First-principles data

1. RhSi (rhodium monosilicide) in P213, B20 structure, tension along [111], transverse stresses relaxed: PBEsol true tensile stress at 30% strain 20.0 GPa
2. RuSi (ruthenium monosilicide) in Pm-3m, under uniaxial strain perpendicular to (111), in-plane lattice parameters fixed: PBEsol (remark: past the first instability in r2SCAN) true tensile stress at 27% strain 34.9 GPa, true tensile stress at 30% strain 35.2 GPa, true tensile stress at 33% strain 35.4 GPa, true tensile stress at 36% strain 35.6 GPa, true tensile stress at 39% strain 35.7 GPa, true tensile stress at 42% strain 35.8 GPa
3. BeSe (beryllium selenide) in F-43m, under uniaxial tension along [110], all other stress components relaxed: RPBE true tensile stress at 15% strain 12.2 GPa, true tensile stress at 17.5% strain 13.1 GPa, true tensile stress at 20% strain 13.6 GPa, true tensile stress at 22.5% strain 14.0 GPa, true tensile stress at 25% strain 14.1 GPa, true tensile stress at 27.5% strain 14.0 GPa
4. RuO2 in P42/mnm, rutile-type structure, in tension along [100], other stresses relaxed: PBEsol (remark: past the first instability in r2SCAN) true tensile stress at 30% strain 46.4 GPa, true tensile stress at 31.2% strain 45.7 GPa, true tensile stress at 32.5% strain 44.4 GPa
5. HfO2 in Pca21, polar orthorhombic structure, axes b < c < a, in tension along [010], other stresses relaxed: PBEsol true tensile stress at 1% strain 3.28 GPa, true tensile stress at 2.5% strain 8.26 GPa, true tensile stress at 5% strain 16.8 GPa, true tensile stress at 7.5% strain 25.0 GPa, true tensile stress at 10% strain 32.4 GPa, true tensile stress at 12.5% strain 38.3 GPa
6. MgAl2O4 in Fd-3m, spinel structure, in tension along [111], other stresses relaxed: PBEsol true tensile stress at 1% strain 3.43 GPa, true tensile stress at 2.5% strain 8.48 GPa, true tensile stress at 5% strain 16.6 GPa, true tensile stress at 7.5% strain 24.3 GPa, true tensile stress at 10% strain 31.4 GPa, true tensile stress at 12.5% strain 37.3 GPa
7. Ru (ruthenium metal) in P63/mmc, ordered alloy formed by replacing 1 out of every 16 Ru atoms with Te, electrically neutral P-6m2 cell of Ru15Te, tensile test along [0001], fully relaxed apart from the imposed strain: PBEsol true tensile stress at 1% strain 4.87 GPa, true tensile stress at 2.5% strain 11.6 GPa, true tensile stress at 5% strain 21.5 GPa, true tensile stress at 7.5% strain 29.3 GPa, true tensile stress at 10% strain 34.3 GPa, true tensile stress at 11.2% strain 35.5 GPa
8. FeAl in Pm-3m, in tension along [111], other stresses relaxed: RPBE true tensile stress at 1% strain 3.19 GPa, true tensile stress at 2.5% strain 7.44 GPa, true tensile stress at 5% strain 13.3 GPa, true tensile stress at 7.5% strain 17.8 GPa, true tensile stress at 10% strain 21.2 GPa, true tensile stress at 12.5% strain 23.5 GPa
9. TiN (titanium mononitride) in Fm-3m, under uniaxial strain perpendicular to (111), in-plane lattice parameters fixed: PBEsol (remark: past the first instability in r2SCAN) true tensile stress at 12% strain 50.9 GPa
10. HfB2 (hafnium diboride) in P6/mmm, structure type AlB2, tensile axis ∥ [0001], other σ_ij = 0: RPBE true tensile stress at 15% strain 40.7 GPa, true tensile stress at 17.5% strain 44.4 GPa, true tensile stress at 20% strain 47.2 GPa, true tensile stress at 22.5% strain 49.6 GPa, true tensile stress at 25% strain 51.4 GPa, true tensile stress at 27.5% strain 52.5 GPa
11. CaO in Fm-3m, in tension along [110], other stresses relaxed: r²SCAN true tensile stress at 1% strain 1.93 GPa, true tensile stress at 2.5% strain 4.68 GPa, true tensile stress at 5% strain 8.83 GPa, true tensile stress at 7.5% strain 12.5 GPa, true tensile stress at 10% strain 15.6 GPa, true tensile stress at 12.5% strain 18.2 GPa
12. W (wolfram) in Pm-3n, A15 phase, under uniaxial tensile stress along [100]: PBEsol true tensile stress at 1% strain 5.52 GPa, true tensile stress at 2.5% strain 13.0 GPa, true tensile stress at 5% strain 23.5 GPa, true tensile stress at 7.5% strain 31.6 GPa, true tensile stress at 10% strain 37.0 GPa, true tensile stress at 12.5% strain 40.0 GPa
13. TiAl in P4/mmm, L10 structure, in uniaxial strain normal to (001), lateral lattice held: r²SCAN (remark: run without spin, though a magnetic state lies lower at the highest stress) true tensile stress at 1.2% strain 2.18 GPa, true tensile stress at 3% strain 5.29 GPa
14. Ag in Fm-3m, in tension along [111], other stresses relaxed: RPBE true tensile stress at 1% strain 0.85 GPa, true tensile stress at 2.5% strain 2.10 GPa, true tensile stress at 5% strain 4.04 GPa, true tensile stress at 7.5% strain 5.68 GPa
15. GaSb (gallium(III) antimonide) in F-43m, under uniaxial tension along [110], all other stress components relaxed: r²SCAN true tensile stress at 1% strain 0.86 GPa, true tensile stress at 2.5% strain 2.06 GPa, true tensile stress at 5% strain 3.86 GPa, true tensile stress at 7.5% strain 5.35 GPa, true tensile stress at 10% strain 6.62 GPa, true tensile stress at 12.5% strain 7.63 GPa
16. ZrN (zirconium mononitride) in Fm-3m, [100] tensile test at a constant confining pressure of 8 GPa, other stresses relaxed, stress and strain measured from the hydrostatically compressed state: RPBE (remark: past the first instability in r2SCAN) true tensile stress at 10% strain 30.6 GPa, true tensile stress at 12.5% strain 31.6 GPa, true tensile stress at 15% strain 31.2 GPa, true tensile stress at 17.5% strain 30.3 GPa
17. Co in P63/mmc, in uniaxial strain normal to (10-10), lateral lattice held: r²SCAN (remark: past the first instability in PBEsol) true tensile stress at 15% strain 26.2 GPa, true tensile stress at 18% strain 27.8 GPa, true tensile stress at 18.8% strain 28.2 GPa, true tensile stress at 19.5% strain 28.6 GPa, true tensile stress at 21% strain 29.4 GPa, true tensile stress at 24% strain 30.4 GPa
18. ZrO2 (zirconium oxide) in P42/nmc, tetragonal structure, uniaxial tension along [110], other stresses relaxed: r²SCAN (remark: past the first instability in r2SCAN) true tensile stress at 20% strain 63.7 GPa, true tensile stress at 22.5% strain 69.3 GPa, true tensile stress at 25% strain 74.1 GPa, true tensile stress at 27.5% strain 78.7 GPa, true tensile stress at 30% strain 82.6 GPa, true tensile stress at 32.5% strain 86.1 GPa
19. ZnO in P63mc, wurtzite structure, in uniaxial strain normal to (0001), lateral lattice held: RPBE true tensile stress at 12% strain 15.6 GPa, true tensile stress at 15% strain 6.99 GPa
20. HfC (hafnium monocarbide) in Fm-3m, under uniaxial tension along [111], all other stress components relaxed: RPBE (remark: past the first instability in r2SCAN) true tensile stress at 32.5% strain 76.4 GPa, true tensile stress at 35% strain 76.7 GPa, true tensile stress at 37.5% strain 76.4 GPa, true tensile stress at 40% strain 74.9 GPa
21. BaTiO3 in P4mm, tetragonal perovskite structure, in tension along [101], other stresses relaxed: RPBE (remark: in r2SCAN the structure is unstable, or nearly so, even before it's strained; the structure may change to another form before the highest stress; past the peak, where the crystal may have given way) true tensile stress at 5.6% strain 1.96 GPa
22. SrF2 (strontium difluoride) in Fm-3m, fluorite lattice, pulled along [100], free to deform laterally and in shear: RPBE (remark: past the first instability in r2SCAN) true tensile stress at 47.5% strain 26.5 GPa, true tensile stress at 50% strain 26.5 GPa, true tensile stress at 52.5% strain 26.4 GPa, true tensile stress at 55% strain 26.2 GPa, true tensile stress at 57.5% strain 25.8 GPa
23. LiF (lithium fluoride) in Fm-3m, under uniaxial tension along [111], all other stress components relaxed: PBEsol true tensile stress at 1% strain 1.44 GPa, true tensile stress at 2.5% strain 3.58 GPa, true tensile stress at 5% strain 7.09 GPa, true tensile stress at 7.5% strain 10.4 GPa, true tensile stress at 10% strain 13.7 GPa, true tensile stress at 12.5% strain 16.7 GPa
24. GaN (gallium(III) nitride) in P63mc, ordered alloy formed by replacing 1 out of every 8 Ga atoms with Mg, wurtzite-type, uncharged Ga7MgN8 cell in space group P3m1, [0001] tensile loading with all other stresses relaxed to zero: r²SCAN (remark: run without spin, though a magnetic state lies lower at the highest stress) true tensile stress at 13.6% strain 32.3 GPa, true tensile stress at 15% strain 31.7 GPa
25. Ni3Sn4 in C2/m, Ni3Sn4-type structure, axes b < c < a, β = 105°, in tension along [001], other stresses relaxed: PBEsol true tensile stress at 1% strain 1.33 GPa, true tensile stress at 2.5% strain 3.04 GPa, true tensile stress at 5% strain 5.35 GPa, true tensile stress at 7.5% strain 6.78 GPa, true tensile stress at 8.8% strain 7.20 GPa, true tensile stress at 10% strain 7.37 GPa
26. Mo (molybdenum) in Im-3m, ordered alloy formed by replacing 1 out of every 16 Mo atoms with Ta, Mo15Ta cell in Pm-3m, no net charge, uniaxial-stress tension in [100], other stress components zero: RPBE true tensile stress at 15% strain 26.2 GPa
27. Ga2O3 (gallia) in C2/m, β-Ga₂O₃-type cell with a longest and b shortest, β = 104°, strain applied only perpendicular to the (010) planes, transverse dimensions held constant: r²SCAN (remark: past the first instability in r2SCAN) true tensile stress at 27% strain 31.4 GPa
28. AlN in P63mc, ordered alloy with B on 1 of 8 Al sites, wurtzite structure, neutral Al7BN8 cell of symmetry P3m1, in tension along [0001], other stresses relaxed: PBEsol (remark: the structure may change to another form before the highest stress) true tensile stress at 12.8% strain 24.3 GPa, true tensile stress at 15.3% strain 27.0 GPa, true tensile stress at 17.8% strain 30.9 GPa, true tensile stress at 20.3% strain 33.2 GPa, true tensile stress at 21.2% strain 33.2 GPa
29. Ge in P63/mmc, hexagonal-diamond structure, in tension along [0001], other stresses relaxed: PBEsol true tensile stress at 15% strain 13.8 GPa, true tensile stress at 17.5% strain 14.0 GPa, true tensile stress at 20% strain 13.6 GPa
30. Pd (palladium) in Fm-3m, under uniaxial tension along [111], all other stress components relaxed: r²SCAN (remark: a lower, probably false magnetic state was set aside; past the first instability in r2SCAN) true tensile stress at 10% strain 14.3 GPa, true tensile stress at 12.5% strain 16.9 GPa, true tensile stress at 15% strain 18.9 GPa, true tensile stress at 17.5% strain 20.4 GPa, true tensile stress at 18.8% strain 21.0 GPa, true tensile stress at 20% strain 21.5 GPa
31. Cu (copper) in Fm-3m, ordered alloy formed by replacing 1 out of every 16 Cu atoms with Rh, neutral Im-3m Cu15Rh cell, [110] uniaxial tensile loading, all other stresses relaxed to zero: PBEsol true tensile stress at 10% strain 5.16 GPa
32. NbAl3 in I4/mmm, D022 structure, in uniaxial strain normal to (100), lateral lattice held: PBEsol true tensile stress at 1.2% strain 3.01 GPa, true tensile stress at 3% strain 7.21 GPa, true tensile stress at 6% strain 13.4 GPa, true tensile stress at 9% strain 18.6 GPa, true tensile stress at 12% strain 22.8 GPa, true tensile stress at 15% strain 26.1 GPa